Task: estimate the DFT-r2SCAN result for monoclinic CsNaCdO2 (C2/m, no. 12) (remark: without LO-TO splitting).
Answer: top optical phonon 479 cm-1